At the LDA level, AgCu₂Al (space group Ama2) (remark: doubtful: it includes the strain energy of another functional's geometry) shows an energy of formation of -0.10 eV/atom. At the MS-PBEl level, Mg₂ZnAl (space group P6₃/mmc) (remark: doubtful: it includes the strain energy of another functional's geometry) shows an energy of formation of 0.04 eV/atom. According to PET-MAD-S 1.6 (machine-learned potential), Ba₃Mg₂As₄ (space group C2/m) has an energy of formation of -1.22 eV/atom. At the PET-OMAD-S (machine-learned potential) level, ScRh3B2 (space group P6/mmm) shows an energy of formation of -0.70 eV/atom. At the r²SCAN level, CsInTe2 (space group C2) shows an energy of formation of -0.88 eV/atom. According to r²SCAN, half-Heusler HfPtPb has an energy of formation of -0.80 eV/atom. At the TM level, RuCu₅ (space group R32) (remark: doubtful: it includes the strain energy of another functional's geometry) shows an energy of formation of 0.21 eV/atom. At the r2SCAN+SOC level, Ti4GaC2P (space group P-6m2) shows an energy of formation of -1.01 eV/atom. According to optB88-vdW, PtSnS2Se (space group C2/m) has an energy of formation of -0.37 eV/atom. At the GGA-PBEsol level, Ca₄IrRh₃Ag₂ (space group Cm) shows an energy of formation of -0.25 eV/atom. At the r²SCAN level, BaCdSn₂Te₄ (space group P2/m) shows an energy of formation of -0.67 eV/atom. According to r²SCAN, SrPbNb2O8 (space group C2/m) has an energy of formation of -2.44 eV/atom. At the AM05 level, hexagonal TaB₂ shows an energy of formation of -0.73 eV/atom. Measurements on it find a formation enthalpy of -50.2 kcal/mol. At the HSE level, HfRuIrAl (space group F4̄3m) shows an energy of formation of -1.19 eV/atom. According to HSE, V₂MoRu (space group Fm3̄m) has an energy of formation of -0.39 eV/atom. At the AM05 level, Au₂As (space group Fm3̄m) shows an energy of formation of 0.17 eV/atom. At the LDA level, Li₂TlAsI₆ (space group R3̄) shows an energy of formation of -0.98 eV/atom. At the AM05 level, Mo₃Cr₅ (space group P4/mmm) shows an energy of formation of 0.08 eV/atom. According to HSE, nitratine (NaNO3) (space group R-3c) has an energy of formation of -0.93 eV/atom. When NaNO3 (R-3c) is measured, the formation enthalpy is -467.85 kJ/mol (298 K). At the HSE level, In₄AlAsSb₄ (space group R3m) shows an energy of formation of -0.23 eV/atom. According to r²SCAN, RbInPH (space group P6₃mc) has an energy of formation of -0.42 eV/atom. At the SevenNet-l3i5 (machine-learned potential) level, VNi (space group P2/m) shows an energy of formation of -0.16 eV/atom. At the r²SCAN level, RbCsAu₄P₂ (space group I4̄m2) shows an energy of formation of -0.49 eV/atom. According to SOGGA, InAl3Sb2As2 (space group Cm) (remark: doubtful: it includes the strain energy of another functional's geometry) has an energy of formation of -0.11 eV/atom.